HISS run on oxygen-vacancy–sulfur complex near the interface of an amorphous SiO2 film on amorphous InGaZnO4, within non-crystalline SiO2, 5.6 Å from interface no. 1 (remark: one site in one model; the same calculation in HSE06 missed its lab check) finished: (+1/0) charge transition level above the a-InGaZnO4 VBM = 3.19 eV